DFT results

## 4H-SiC (space group P63mc, No. 186), point defect Mg_C, polytype 4H, Mg relaxed away from the quasi-cubic C position, defect charge +2, 2 unpaired electrons, 1×10²⁰ defects per cm³, phonon scattering by carriers excluded, mean over directions
PBEsol (partly with r2SCAN force constants) + T-matrix and Boltzmann transport results
remark: the same calculation in r2SCAN missed its lab check on dopants that give free carriers; the defect's scattering is probably a little low; leaves out scattering by the defect's spin or reorientation; may not be converged in the phonon mesh; from a small supercell, whose images affect the defect strongly
decrease in the lattice contribution to the thermal conductivity at 300 K: 67 %
1/κ_defective − 1/κ_pristine at 300 K: 4.8 m K/kW